{"formula": "Mn2In2O7", "sg": "Fd-3m", "xc": "r2SCAN", "ΔEf [eV per atom]": -1.95}
{"formula": "LiGa2VN4", "sg": "I-42m", "xc": "PBEsol", "ΔEf [eV per atom]": -0.68}
{"formula": "CaMg2TeBr4", "sg": "P-3m1", "xc": "r2SCAN+D3", "ΔEf [eV per atom]": -1.73}
{"formula": "KAu2Zn3", "sg": "P6/mmm", "xc": "r2SCAN", "ΔEf [eV per atom]": -0.23}
{"formula": "Na2Re3O9", "sg": "P-3m1", "xc": "r2SCAN", "ΔEf [eV per atom]": -1.85}
{"formula": "Hg3TaOF5", "sg": "P1", "xc": "r2SCAN+D4", "ΔEf [eV per atom]": -2.30}
{"formula": "RbBeP", "sg": "P63/mmc", "xc": "r2SCAN+rVV10", "ΔEf [eV per atom]": -0.51}
{"formula": "nepheline (NaAlSiO4)", "sg": "P63", "case": "no spin", "xc": "r2SCAN+rVV10", "ΔEf [eV per atom]": -3.00, "experimental value": "NaAlSiO4 (nepheline, P63): formation enthalpy -504 kcal/mol, or -3.122 eV/atom (298 K)"}
{"formula": "LiMoBeB3", "sg": "Pmm2", "xc": "r2SCAN", "ΔEf [eV per atom]": -0.16}
{"formula": "Ce2BiON", "sg": "I-4m2", "xc": "r2SCAN", "ΔEf [eV per atom]": -2.18}
{"formula": "Cs2NaAl3F12", "sg": "R-3m", "xc": "r2SCAN+rVV10", "ΔEf [eV per atom]": -3.71}
{"formula": "CsHBrCl", "sg": "Ima2", "xc": "r2SCAN+rVV10", "ΔEf [eV per atom]": -1.36}
{"formula": "sodium hydrosulfide", "sg": "P6_3mc", "xc": "r2SCAN+rVV10", "ΔEf [eV per atom]": -0.72, "experimental value": "NaSH (trigonal, R-3m): formation enthalpy -236 kJ/mol (298 K)"}
{"formula": "YMgCd2", "sg": "Fm-3m", "xc": "r2SCAN", "ΔEf [eV per atom]": -0.35}
{"formula": "Rb2SrSb2O7", "sg": "I4/mmm", "xc": "r2SCAN", "ΔEf [eV per atom]": -1.99}
{"formula": "Cs6Tl4Ca5Cl20", "sg": "P1", "xc": "r2SCAN+rVV10", "ΔEf [eV per atom]": -2.29}
{"formula": "Mg3Ag12Cd3Al2", "sg": "R32", "xc": "PBEsol", "ΔEf [eV per atom]": -0.12}
{"formula": "NbI2Cl3", "sg": "Pmmn", "xc": "r2SCAN+rVV10", "ΔEf [eV per atom]": -1.10}
{"formula": "Na2ZnSe2", "sg": "I-42d", "xc": "r2SCAN", "ΔEf [eV per atom]": -1.11}
{"formula": "CrPS", "sg": "Pmn21", "xc": "r2SCAN+rVV10", "ΔEf [eV per atom]": -0.67}
{"formula": "MgIr2Ge", "sg": "Fm-3m", "xc": "r2SCAN", "ΔEf [eV per atom]": -0.35}
{"formula": "Ac2SnCl2", "sg": "P-3m1", "xc": "r2SCAN+rVV10", "ΔEf [eV per atom]": -1.98}
{"formula": "LiPdCuH2", "sg": "R3m", "xc": "r2SCAN", "ΔEf [eV per atom]": -0.13}
{"formula": "YInAl2", "sg": "P4/mmm", "xc": "PBE", "ΔEf [eV per atom]": -0.38}